{"formula": "InMoNb14", "sg": "P4/mmm", "case": "Ta-for-Nb substitution (site 2 of 5), 1 of 28 replaced", "xc": "GGA-PBEsol", "substitutional energy [eV]": 0.01}